A 2D slab of LiBr (lithium bromide) (strained +1.6% along both in-plane axes) was studied in HSE06@PBE, where its electron affinity (EA) equals 1.72 eV.

Within LDA, a sheet of W2S3Se (+3% uniaxial strain along a shortest lattice vector, other dimensions held) (remark: doubtful) is found to have an electron affinity (EA) of 3.94 eV.

A sheet of In2SeS (+1.5% biaxial strain in its plane) was studied in PBE+D4 (remark: doubtful), where its electron affinity (EA) equals 4.51 eV.

Within rSCAN, a 2D slab of CaI₂ (calcium iodide) is found to have an electron affinity (EA) of 2.76 eV.

Within WC, a 2D slab of CaH₄ZnO₄ is found to have an electron affinity (EA) of 1.44 eV.

Within r2SCAN, a 2D slab of ScInNb₂S₄Se₄ (strained +1% along both in-plane axes) (remark: doubtful) is found to have an electron affinity (EA) of 5.60 eV.

Within rSCAN, a sheet of GaS is found to have an electron affinity (EA) of 3.76 eV.

Within WC, a sheet of As6SSe4Te4 (on the lattice of Sb6SSe4Te4) (remark: doubtful: a control may not isolate what it is meant to, or may not be quite as described) is found to have an electron affinity (EA) of 4.58 eV.

Within r2SCAN, a sheet of As4P3I3 (+4% biaxial strain in its plane) (remark: doubtful) is found to have an electron affinity (EA) of 5.43 eV.

A 2D slab of MoS₃ (molybdenum sulfide) (+1.5% uniaxial strain along the shortest lattice vector) was studied in HSE06 (remark: doubtful: the cells may differ in a second way, such as a distortion that only some of them made, so their differences needn't come from the stated change), where its electron affinity (EA) equals 5.16 eV.

Within HSE06@PBE, a 2D slab of MoS₂ (molybdenum sulfide) (lattice fixed to that of MoSe₂) is found to have an electron affinity (EA) of 4.41 eV.

A 2D slab of ZrSe₃ (zirconium selenide) (strained +1.6% along both in-plane axes) was studied in LDA, where its electron affinity (EA) equals 5.13 eV.